First-principles data

bare wurtzite ZnO(10-10), surface Zn atom (bonded to 3 O, and to N of the adsorbate; 0.1 Å above the adsorbate-free surface's top heavy atom; one of 2 alike) beside the adsorbed product of the step Sn(NMe2)4 → Sn(NMe2)3* + NMe2*, coverage 0.75 per nm² / HSE06 ΔSCF on r2SCAN+rVV10 geometries (remark: its lab check passed, but had no case like this; its calibration, in a metal, may not carry over; the product may have lower forms) / Zn 2p3/2 binding energy (referenced to the vacuum level of the adsorbate-free surface, calibrated to one measured line): 1026.08 eV